First-principles data

compound; case; theory; shortest B-Ru distance (adsorbate B, surface Ru) [Å]; shortest H-Ru distance (adsorbate H, surface Ru) [Å]; maximum B-H bond length within the adsorbate [Å]
BH2 on Me-amd-precovered Ru(10-15) (2.4 Me-amd/nm²); 1.69 nm² cell, Me-amd: N,N'-dimethylacetamidinate; rev-vdW-DF2; 2.13; 1.90; 1.36